DFT results

| Compound | Space group | Case | Functional | Remark | Result |
|---|---|---|---|---|---|
| Pd2Te3 | #148 | (11-20) face, 10.6 Å thin film | DFT (LDA) | doubtful: it includes the strain energy of another functional's geometry | surface energy γ 0.70 J/m^2 |
| CmCd3O4 | #221 | - | DFT-PBEsol | doubtful | computed E_g 0.00 eV |
| Ni2SnSb | #187 | (11-20) face, 5.9 Å thin film | DFT (LDA) | - | mean density of states in a window of roughly ±0.2 eV centred on E_F 0.553 states/eV per atom |
| PdNi2P | #63 | - | HSE03 | - | mean density of states in a window of roughly ±0.2 eV centred on E_F 0.335 states/eV per atom |
| LaPdGa5 | #123 | neutral palladium vacancy, pure-element reservoirs, 28-atom supercell | DFT-PBEsol | - | formation energy 2.55 eV |
| CoNi3Cu2 | #164 | (0001) face, 6.1 Å thin film | HSE12s | doubtful | net magnetic moment μ 0.87 μ_B/atom |
| Mn2Rh9Cu | #123 | neutral rhodium vacancy (site 3 of 4), pure-element reservoirs, 48-atom supercell | DFT-r2SCAN | - | formation energy 1.70 eV |
| ordered InGaS2.5Se0.5 | #5 | neutral sulfur vacancy (site 1 of 3), 30-atom supercell | DFT-HSE06 | - | computed largest gap near E_F 1.308 eV; computed energy separation between the highest filled and lowest empty states 1.308 eV |
| PdTe5 | P2/m | Pb substituting for Pd, 1 in 4 | DFT-r2SCAN | - | a-axis length 5.303 angstrom; b-axis length 4.243 angstrom; cell parameter along the c axis 8.211 angstrom; average distance from the dopant site to its 6 nearest neighbors 3.132 angstrom; lattice volume change on a per-atom basis 3.930 % |
| Pb3SSe2 | #11 | (010) face, 6.4 Å thin film | WC | - | valence band maximum below the vacuum level 4.57 eV |
| laitakarite (Bi4Se3) | - | - | optB88-vdW | - | computed energy separation between the highest filled and lowest empty states 0.000 eV |
| Ni3Cu2Al | P-3 | neutral Al vacancy, 36-atom cell | DFT-HSE06 | - | mean density of states in a window of roughly ±0.4 eV centred on E_F 0.259 states/eV per atom; spin polarization near the Fermi level -23.74 %; total spin moment per cell 7.843 μB; maximum spin magnetic moment on a single atom 0.937 μB |
| Yb9Si14Ge | #146 | - | r2SCAN+SOC | - | mean density of states in a window of roughly ±0.4 eV centred on E_F 3.538 states/eV per atom |
| ScNbO4 | #12 | (110) face, 3.7 Å thin film | DFT-PBEsol | - | valence band maximum below the vacuum level 7.11 eV |
| Ba3Zr2O6 | #139 | neutral barium vacancy (8-fold site), 33-atom supercell | DFT-r2SCAN | doubtful: the average over energy may be far from the value at the Fermi level itself, and can even change the other way | mean density of states in a window of roughly ±0.4 eV centred on E_F 0.153 states/eV per atom |
| PtN2 | #205 | lutetium incorporated on the platinum sublattice, substituted fraction x = 1/8 | DFT-HSE06 | - | computed largest gap near E_F 0.981 eV; computed energy separation between the highest filled and lowest empty states 0.000 eV |